Computed values

TaVNbRu in P4mm by DFT (r2SCAN) => D_calc 11.27 g/cm³, avg. NN distance r_NN 2.698 Å, unit-cell parameter a 3.136 Å, unit-cell edge length c 6.379 Å, mean distance between the niobium site and the 14 closest atoms 2.930 Å
Ag₂ZnSnS₂Se₂ in #42 by DFT (r2SCAN) => D_calc 5.256 g/cm³, avg. NN distance r_NN 2.442 Å, unit-cell parameter a 7.841 Å, b lattice parameter 8.091 Å, unit-cell edge length c 12.39 Å, mean distance between the tin site and the 4 closest atoms 2.498 Å